LaYRe4Si2C2 [Amm2] | DFT (PBE) (remark: doubtful: the cell and its end members may not have kept one structure) | mixing enthalpy with respect to Cmcm YRe2SiC and Cmcm LaRe2SiC: 0.330 meV per atom